Simulation summary

At the PBEsol level, PdAu (Pmma, no. 51) shows a density of states within about 0.2 eV of the Fermi level of 0.724 states/eV per atom and a mean Fermi velocity of 3.813 10⁵ m/s.

At the PBEsol level, a film, in (100) orientation, of Mg$_4$CuZn (about 13 Å thick, with In for the outermost Mg) shows a density of states within about 0.2 eV of the Fermi level of 0.394 states/eV per atom.

At the v2-sregTM level, a (100) film of CaFeC (about 12 Å thick (on the ordered crystal's own axes), with Cd for the outermost Ca) shows a density of states within about 0.2 eV of the Fermi level of 0.496 states/eV per atom.

At the PBEsol level, the (111) Ni$_6$BSn$_2$ surface (Fm$\bar{3}$m, no. 225) (4.3 Å film) (remark: doubtful) shows a density of states within about 0.2 eV of the Fermi level of 0.753 states/eV per atom.

At the LDA level, Mg4ScRh5 (P4/mmm) (remark: doubtful) shows a density of states within about 0.2 eV of the Fermi level of 0.590 states/eV per atom.

According to vdW-DF, the (11$\bar{2}$0) Hf$_2$NiCu$_3$Al$_2$ surface (P3m1, no. 156) (10.4 Å film) has a density of states within about 0.2 eV of the Fermi level of 0.603 states/eV per atom.

At the HSEsol level, a film, in (110) orientation, of MgNbCo$_2$ (about 11 Å thick, with Ga for the outermost Mg) shows a density of states within about 0.2 eV of the Fermi level of 0.368 states/eV per atom, a spin polarisation near the Fermi level of 19.00 % and a largest spin moment on one atom of 1.680 μB.

At the r2SCAN+SOC level, the (110) surface of Ag2Cu7 (I4/mmm) (7.7 Å film) shows a density of states within about 0.2 eV of the Fermi level of 0.300 states/eV per atom.